Crystal & Symmetry & Functional & H s partial density of states at the Fermi level [per eV per atom of any kind] \\
\hline
Li5Pt2H12 & R-3m & r²SCAN & 0.044 \\
LiMgPdH$_6$ (lithium magnesium palladium hydride) & F$\bar{4}$3m & r²SCAN & 0.104 \\
NaPd2H2 & R-3m & r²SCAN & 0.050 \\
ZrNiH3 & Cmcm & r²SCAN & 0.012 \\
Na$_2$MgCuH$_6$ (sodium magnesium copper hydride) & Fm$\bar{3}$m & r²SCAN & 0.106 \\
Li$_3$Pt$_2$H$_{12}$ (lithium platinum hydride) & P$\bar{4}$m2 & r²SCAN & 0.081 \\
NaMgPdH$_6$ (sodium magnesium palladium hydride) & F$\bar{4}$3m & r²SCAN & 0.117 \\